Calculated properties

According to SevenNet-0 (machine-learned potential), Cu2InAlO4 [P-3m1] has a shear modulus (Hill average) of 37.47 GPa, a Young's modulus (Hill average) of 103.1 GPa, an elastic constant C11 of 164.8 GPa, an elastic constant C12 of 84.63 GPa, an elastic constant C13 of 107.2 GPa and an elastic constant C33 of 451.1 GPa.